When gaseous TiEt (name: ethyltitanium) is calculated with B2GP-PLYP-D3(BJ)//ωB97X-D3(BJ) (remark: not checked against measurements), the ionization energy without geometry relaxation is 6.22 eV, the ionization energy (adiabatic, cation rearranged) is 5.94 eV, the E(neutral) − E(anion) with both at the neutral equilibrium geometry is 0.64 eV, the AEA is 0.69 eV and the vertical detachment energy of the anion is 0.70 eV.
When the gas-phase ion-pair formation e⁻ + SbCl2(NMe2) → SbCl(NMe2)⁺ + Cl⁻ + e⁻ is calculated with r²SCAN-D4//ωB97X-D3(BJ) (remark: not checked against measurements), the 0 K thermochemical threshold energy is 6.70 eV.
When 6.25 cat.% Si-doped tetragonal HfO$_2$ (P42/nmc) with 1.56% uncompensated O vacancies per O site (zero pressure, one Hf$_{30}$Si$_2$O$_{63}$ SQS) is calculated with r²SCAN+rVV10 (remark: the tetragonal cell is distorted, and is tetragonal only on average), the average Bader charge per Si atom is 3.31 e, the average Bader charge per Hf atom is 2.70 e and the average Bader charge per O atom is -1.39 e.
When an O atom (bonded to 3 In and 1 Zn; 3.63 Å from the defect) at an O vacancy (charge 0; the missing O was bonded to 2 Ga and 1 Zn; nearest metals Zn at 1.5 Å, Ga at 1.5 Å, Ga at 2.6 Å, In at 3.3 Å and In at 3.8 Å) in amorphous InGaZnO4 of low density (5.24 g/cm³) is calculated with LAK on r²SCAN geometries (remark: such values missed their lab check; a learned potential made the glass; includes a lasting rearrangement of the glass), the ¹⁷O NMR quadrupolar coupling parameter C_Q is 3.45 MHz.
When a native Si interstitial in PdSi in Pnma is calculated with RPBE + transition-state theory with r²SCAN vibrations (remark: the same calculation in r2SCAN missed its lab check on diffusion in compounds; its lowest form is Si on Pd's site plus Pd interstitial), the log10 D$_d$ ∥ b (defect diffusivity in cm²/s, T = 300 °C) is -7.9.
We ran rev-vdW-DF2 on the conversion of Ir(CH$_3$CH(CH$_2$)CH$_3$)(CO)$_3$ + H to Ir(CO)$_3$ + CH$_3$CH(CH$_3$)CH$_3$ (all species adsorbed) on the Al/Ir termination of IrAl(110) (remark: this method puts whole depositions too far uphill) and found that its reaction energy E$_{rxn}$, non-interacting separate adsorbates is -0.19 eV.
When an H atom (neighbours Ga at 1.56 Å (which has 3 O), Ga at 1.65 Å (4 O); nearest O at 2.21 and 2.24 Å; H at 2.15 Å) at an O vacancy holding two H (charge 0; as two H on metals; the missing O was bonded to 3 Ga; nearest metals Ga at 1.7 Å, Ga at 1.9 Å, Ga at 2.1 Å, Ga at 2.9 Å and Ga at 3.2 Å) in Ga$_2$O$_3$ in the amorphous phase is calculated with LAK on r²SCAN geometries (remark: such values missed their lab check, which had only other elements; a learned potential made the glass), the ²H quadrupole coupling constant C_Q is 0.109 MHz and the EFG asymmetry parameter η is 0.33.
We ran ωB97M-V/C-PCM//B3LYP-D4 on the B-O bond-breaking reaction in wet etching of borosilicate glass (modeled as a BF$_2$-OSi(OH)$_3$ cluster) by aqueous H$_3$PO$_4$ (3 added explicit waters, c(etchant) = 1 mol/L, along the associative path) (remark: this method missed its lab check) and found that its free energy of the pre-reaction complex with respect to the isolated reactants at 25 °C is 7.8 kJ/mol, its relative Gibbs energy of intermediate 1 (adduct, 25 °C, separated reactants = 0) is -27.9 kJ/mol, its G$_{rel}$ of intermediate 2 (adduct, 25 °C, reference: reactants at infinite separation) is -15.6 kJ/mol and its ΔG of the product complex vs. separated reactants (25 °C) is -24.6 kJ/mol.
When C on Al's site in alpha-Al2O3 in R-3c (neutral, 1 unpaired electron, C relaxed off the site, 1e20 defects/cm³, averaged over directions) is calculated with HSE06 (partly with r²SCAN force constants) + T-matrix and Boltzmann transport (remark: the same calculation in r2SCAN missed its lab check; leaves out scattering by the defect's spin or reorientation), the κ$_{lat}$ at 300 K with the defects modeled as pure mass disorder is 36.5 W/m·K and the κ$_{lat}$ at 300 K with the defect modeled as a pure force-constant perturbation is 31.0 W/m·K.
When SiC (polytype 3C, space group F-43m, dopant P, C-site dopant occupancy 6.25%, concentration 3.0×10²¹ cm⁻³) (periodic neutral impurities, r2SCAN lattice of the undoped host, spin-orbit coupling neglected) is calculated with HSE06 on r²SCAN geometries (remark: not checked against measurements), the electron Fermi energy (E$_F$ − E$_c$) from the unperturbed host band structure at the same carrier concentration is 0.983 eV and the D(E$_F$) for rigid bands of the pure host at matched electron density is 5.4e+21 per eV per cm³.
We ran transition-state theory on HSE06-D3(BJ)//r²SCAN+rVV10 on the reaction Ru(tmm)(CO)3 → Ru(tmm)(CO)2* + CO (Ru(tmm)(CO)3 = tricarbonyl(trimethylenemethane)ruthenium) at a full inhibitor layer of butyltrihydroxysilane (bound by Si(nBu)(OH)3 → SiC4H11O3* + H*; 2.8 per nm²), less one molecule per cell, on methylated amorphous SiO$_2$ with 2.8 Si-CH$_3$/nm² and 1.4 OH/nm² (model of SiOCH) (1.45 nm² surface unit cell, gas-phase pressure of 10 Pa) (remark: not checked against measurements; from a constrained structure, not a true saddle; one patch of a glass that a learned potential made; the slab may have a lower form; with estimated vibrations) and found that its log10[k(250 °C)/s⁻¹] for the adsorbed precursor state reacting is -7.5.
When the gas-phase reaction CH3CH(CH3)NCCHNC(CH3)CH3 → CH3C(CH3)NCHCN + CH3CHCH3 is calculated with a collision-limit estimate on r²SCAN-D4//PBE0-D3(BJ) with Lindemann falloff (remark: not checked against measurements), the log10(k$_{max}$ / s⁻¹) at 300 °C in 100 Pa N$_2$, with k$_{max}$ an upper bound on the rate constant is 4.9.
When gaseous IrHF3⁺ (singlet, cation of: trifluorohydridoiridium) is calculated with PBE0-D3(BJ)//ωB97X-D3(BJ), the singlet–triplet splitting ΔE$_{ST}$ (triplet minus singlet, no ZPE) is 0.38 eV.
We ran ωB97X-D3(BJ) (ωB97X-V for some structures) on the gas-phase reaction Ru(cymene) + Si(NH2)4 → RuH(NHSi(NH2)3)(cymene) (second reactant: a molecular model of an amino group; surface modeled: silicon nitride; cymene: p-cymene) (remark: the new group bends back onto the metal, which a surface may not allow) and found that its 298 K reaction entropy at 1 bar is -212.4 J/(mol K) and its vibrational zero-point term in Δ$_r$H is 7.2 kJ/mol.
When gaseous Sn(NH2)4 (name: tetraamidotin) is calculated with ωB97M-V//ωB97X-D3(BJ) (remark: not checked against measurements), the ionization energy without geometry relaxation is 9.23 eV, the adiabatic IE is 8.42 eV, the AEA is 0.02 eV and the vertical detachment energy of the anion is 1.44 eV.
We ran HISS on interstitial O near the interface of amorphous HfO2 on amorphous InGaZnO4 (3.9 Å into the amorphous HfO2 from interface 1, bonded to 3 Hf + 1 O at charge +2, bonded to 3 Hf at charge -2) (remark: one site in one model; a metastable level in HSE06; not converged with the cell's size; the same calculation in HSE06 missed its lab check) and found that its +1/0 CTL referenced to the VBM of amorphous InGaZnO$_4$ is 2.42 eV.
We ran rev-vdW-DF2 on the dissociation of adsorbed AlCl$_2$ into adsorbed AlCl and Cl on the Al/Co-terminated CoAl(110) surface (remark: this method puts whole depositions too far uphill) and found that its reaction energy E$_{rxn}$, non-interacting separate adsorbates is -0.33 eV.
We ran RPBE + defect scattering theory on off-center substitutional O at the Si site in HfSi$_2$ in Cmcm (4c Si position, closest atom Si at 2.58 Å) (remark: not checked against measurements) and found that its direction-averaged residual resistivity per atomic percent in the dilute limit is 58.3 μΩ cm per at.%.
When a vacancy of Hf next to a vacancy of O in monoclinic HfO2 in P21/c (charge -3, spin 1/2, on the O site with 3 Hf at a mean 2.08 Å, about C1 symmetry, nucleus: O with 3 Hf at 2.05 to 2.11 Å, 2.11 Å from the atom with the most spin) is calculated with HSE06, the local p-channel spin population (PAW-sphere projection) is 0.008 electrons.
When the gas-phase reaction Al(Me-amd)(CH3)2 → AlH(CH3)2 + CH3NC(CH3)NCH2 (Me-amd: N,N'-dimethylacetamidinate) is calculated with optB88-vdW//ωB97M-V (remark: the same calculation in ωB97M-V missed its lab check on main-group barriers; the saddle lies below the separated products; a bond opens before this saddle, over an unknown barrier), the enthalpy of activation at 298 K for a single step is 176.1 kJ/mol.
We ran r²SCAN + transition-state theory with r²SCAN vibrations on the vacancy V_Al on Ca-terminated Al$_2$Ca(100) (Strukturbericht C15) (most stable termination, unreconstructed) (remark: this method missed its lab check on pure metals' adatoms; its lowest form is Ca vacancy plus Ca on Al's site; uses lower magnetic states in which it wasn't relaxed; this ideal face wouldn't be stable in equilibrium) and found that its log₁₀ D$_{defect}$ (cm²/s, 300 °C, slower of two orthogonal surface axes) is -16.8, its log10 of the surface mass-transport diffusivity δD (cm³/s) at 100 °C along the slower of two perpendicular surface axes of the stoichiometric crystal is -37.2, its log10 of the surface mass-transport diffusivity δD (cm³/s) at 300 °C along the slower of two perpendicular surface axes of the stoichiometric crystal is -27.5 and its log10 of the surface mass-transport diffusivity δD (cm³/s) at 400 °C along the slower of two perpendicular surface axes of the stoichiometric crystal is -24.8.
When Si replacing P in zinc-blende AlP in F$\bar{4}$3m is calculated with r2SCAN (remark: the spin is unsure), the number of unpaired electrons (q = 0) is 1 and the number of unpaired electrons (q = -1) is 0.0.
When the gas-phase reaction cyclo[C(C(CH2)(CH3))CHCHC(CH3)CHCH] → cyclo[C(C(CH2)(CH3))CHCHC(CH2)CHCH] + H is calculated with a collision-limit estimate on CCSD(T)//PBE0-D3(BJ) with Lindemann falloff (remark: not checked against measurements), the log10(k$_{max}$ / s⁻¹) at 300 °C in 100 Pa N$_2$, with k$_{max}$ an upper bound on the rate constant is -17.7.
We ran r2SCAN on an O atom (bonded to 4 In; 3.71 Å from the defect) at an O vacancy holding one H (charge -1; as H on metal; the missing O was bonded to 1 In, 1 Ga and 1 Zn; nearest metals In at 1.7 Å, In at 2.0 Å, In at 2.3 Å, Zn at 2.3 Å and Zn at 3.7 Å) in amorphous In-Ga-Zn-O (In:Ga:Zn = 5:1:6) (remark: not checked against measurements; a learned potential made the glass; the structure isn't a minimum in HSE06; metals trap two of the electrons, and in HSE06 such forms are almost never as stable as charge +1; without the cell's charged background, about 0.2 eV higher per unit of positive charge; with the core hole its sign may differ) and found that its initial-state O 1s core-level shift (CLS) from the mean O binding energy in the defect-free film is 0.47 eV and its initial-state O 1s core-level shift (CLS) from the same atom's binding energy in the pristine structure is -0.17 eV.